DFT (r2SCAN) predicts that an interstitial Ta atom in cubic Al3As4In (#215) (ordered phase of the alloy) (remark: the spin is unsure; a lower state may be missing) has an on-site magnetic moment of Ta in the 0 charge state, integrated over the PAW sphere of 0.54 Bohr magnetons.

DFT (r2SCAN) gives Si-site Ta in tetragonal hafnium silicate (#141) (remark: the spin is unsure) an on-site magnetic moment of Ta in the -2 charge state, integrated over the PAW sphere of 0.64 Bohr magnetons and an on-site magnetic moment of Ta in the -4 charge state, integrated over the PAW sphere of 0.43 Bohr magnetons.